{"formula": "α-cristobalite SiO2(101) with 4.9 single silanols per nm²", "case": "N atom (in C4H14N3Zr; bonded to 2 C and Zr; one of 2 alike) of the adsorbed product of the step O-Zr(NMe2)3* + NH3 → O-Zr(NH2)(NMe2)2* + HNMe2 (earlier: Zr(NMe2)4 binds at O-H and loses NMe2 as HNMe2), coverage 0.61 per nm²", "xc": "PBEsol ΔSCF on r²SCAN+rVV10 geometries", "remark": "not checked against measurements; the product may have lower forms", "N 1s XPS chemical shift referenced to nitrogen bonded to 2 C and Zr in gaseous tetrakis(dimethylamido)zirconium(IV) [eV]": 0.18}